Calculated properties

At the r²SCAN + T-matrix and Boltzmann transport level, a cobalt-on-carbon substitution in beta-SiC (charge +2, 1 unpaired electron, Co relaxed off the site, like an interstitial beside a vacancy, no free-carrier scattering, 1e20 defects/cm³) (remark: this method missed its lab check on dopants that give free carriers; the defect's scattering is probably a little low; leaves out scattering by the defect's spin or reorientation; may not be converged in the phonon mesh; rough, as a distortion around the defect is nearly unstable) shows a lattice thermal conductivity at 300 K (free paths limited by boundaries to 20 nm) of 26.1 W/(m K), a lattice thermal conductivity at 300 K (free paths limited by boundaries to 100 nm) of 48.5 W/(m K) and a lattice thermal conductivity at 300 K (free paths limited by boundaries to 1000 nm) of 67.8 W/(m K).
According to r²SCAN + T-matrix and Boltzmann transport, interstitial As in monoclinic HfO2 in P21/c (charge +3, no free-carrier scattering, 1e20 defects/cm³, axes a < b < c) (remark: this method missed its lab check on dopants that give free carriers; the defect's scattering is probably a little low; the host's anharmonic force constants fit less well than usual) has a lattice thermal conductivity at 300 K (along a) of 9.78 W/(m K), a lattice thermal conductivity at 300 K (along b) of 10.5 W/(m K) and a lattice thermal conductivity at 300 K (perpendicular to a and b) of 8.39 W/(m K).
At the PBEsol (partly with r²SCAN force constants) + T-matrix and Boltzmann transport level, the iron interstitial in wurtzite GaN in P63mc, #186 (charge +1, 3 unpaired electrons, no free-carrier scattering, averaged over directions) (remark: the same calculation in r2SCAN missed its lab check on dopants that give free carriers; the defect's scattering is probably a little low; leaves out scattering by the defect's spin or reorientation) shows a lattice thermal conductivity at 300 K (1e17 defects/cm³) of 224 W/(m K), a lattice thermal conductivity at 300 K (1e18 defects/cm³) of 218 W/(m K), a lattice thermal conductivity at 300 K (1e19 defects/cm³) of 178 W/(m K), a lattice thermal conductivity at 300 K (1e20 defects/cm³) of 87.9 W/(m K) and a lattice thermal conductivity at 300 K (1e21 defects/cm³) of 29.2 W/(m K).
According to PBEsol (partly with r²SCAN force constants) + T-matrix and Boltzmann transport, a rhodium-on-zinc substitution in wurtzite ZnO (neutral, 3 unpaired electrons, 1e20 defects/cm³, averaged over directions) (remark: the same calculation in r2SCAN missed its lab check; leaves out scattering by the defect's spin or reorientation) has a lattice thermal conductivity at 300 K (free paths limited by boundaries to 20 nm) of 8.89 W/(m K), a lattice thermal conductivity at 300 K (free paths limited by boundaries to 100 nm) of 15.4 W/(m K) and a lattice thermal conductivity at 300 K (free paths limited by boundaries to 1000 nm) of 22.0 W/(m K).
At the r²SCAN + T-matrix and Boltzmann transport level, a rhodium-on-silicon substitution in zinc-blende GeSi (ordered model, neutral, 1 unpaired electron, 1e20 defects/cm³) (remark: this method missed its lab check; leaves out scattering by the defect's spin or reorientation; rough, as its electronic state depends on the k-points; the real, disordered material conducts heat much less well) shows a lattice thermal conductivity at 300 K (with only the defect's mass change) of 65.8 W/(m K) and a lattice thermal conductivity at 300 K (with only the defect's force-constant change) of 31.1 W/(m K).
According to HSE06 (partly with r²SCAN force constants) + T-matrix and Boltzmann transport, interstitial Zn in beta-Si3N4 in P63/m (neutral, 1e20 defects/cm³) (remark: the same calculation in r2SCAN missed its lab check; this method makes the pure crystal's conductivity far too high; rough, as an atom is too loosely held to be harmonic) has a lattice thermal conductivity at 300 K (perpendicular to c) of 83.5 W/(m K) and a lattice thermal conductivity at 300 K (along c) of 183 W/(m K).
At the PBEsol (partly with r²SCAN force constants) + T-matrix and Boltzmann transport level, a silicon-on-gallium substitution in ZnInGaO4 in R3m, #160 (ordered model, charge +1, no free-carrier scattering, 1e20 defects/cm³) (remark: the same calculation in r2SCAN missed its lab check on dopants that give free carriers; the defect's scattering is probably a little low; the real, disordered material conducts heat much less well) shows a lattice thermal conductivity at 300 K (along c) of 16.1 W/(m K).
At the HSE06 (partly with r²SCAN force constants) + T-matrix and Boltzmann transport level, the zinc interstitial in corundum-type Ga2O3 (charge +2, no free-carrier scattering, averaged over directions) (remark: the same calculation in r2SCAN missed its lab check on dopants that give free carriers; the defect's scattering is probably a little low) shows a lattice thermal conductivity at 300 K (1e17 defects/cm³) of 14.7 W/(m K), a lattice thermal conductivity at 300 K (1e18 defects/cm³) of 14.6 W/(m K), a lattice thermal conductivity at 300 K (1e19 defects/cm³) of 14.3 W/(m K), a lattice thermal conductivity at 300 K (1e20 defects/cm³) of 11.9 W/(m K) and a lattice thermal conductivity at 300 K (1e21 defects/cm³) of 6.67 W/(m K).
At the HSE06 (partly with r²SCAN force constants) + T-matrix and Boltzmann transport level, interstitial Si in BN in F-43m (charge +2, no free-carrier scattering) (remark: the same calculation in r2SCAN missed its lab check on dopants that give free carriers; the defect's scattering is probably a little low; from a small supercell, whose images affect the defect strongly) shows a lattice thermal conductivity at 300 K (1e17 defects/cm³) of 898 W/(m K), a lattice thermal conductivity at 300 K (1e18 defects/cm³) of 842 W/(m K), a lattice thermal conductivity at 300 K (1e19 defects/cm³) of 592 W/(m K) and a lattice thermal conductivity at 300 K (1e20 defects/cm³) of 231 W/(m K).
At the HSE06 (partly with r²SCAN force constants) + T-matrix and Boltzmann transport level, substitutional tellurium in cubic diamond (C) (charge +1, 1 unpaired electron, no free-carrier scattering, 1e20 defects/cm³) (remark: the same calculation in r2SCAN missed its lab check on dopants that give free carriers; leaves out scattering by the defect's spin or reorientation; from a small supercell, whose images affect the defect strongly) shows a lattice thermal conductivity at 300 K (free paths limited by boundaries to 20 nm) of 59.3 W/(m K), a lattice thermal conductivity at 300 K (free paths limited by boundaries to 100 nm) of 143 W/(m K) and a lattice thermal conductivity at 300 K (free paths limited by boundaries to 1000 nm) of 225 W/(m K).
According to r²SCAN + T-matrix and Boltzmann transport, a carbon-on-tellurium substitution in cubic ZnTe (charge -2, no free-carrier scattering, 1e20 defects/cm³) (remark: this method missed its lab check on dopants that give free carriers; the defect's scattering is probably a little low) has a lattice thermal conductivity at 300 K (with only the defect's force-constant change) of 12.5 W/(m K).
According to HSE06 (partly with r²SCAN force constants) + T-matrix and Boltzmann transport, a tungsten-on-germanium substitution in rutile GeO2 (charge +2, no free-carrier scattering, 1e20 defects/cm³) (remark: the same calculation in r2SCAN missed its lab check on dopants that give free carriers; the defect's scattering is probably a little low) has a lattice thermal conductivity at 300 K (perpendicular to c) of 29.3 W/(m K) and a lattice thermal conductivity at 300 K (along c) of 48.0 W/(m K).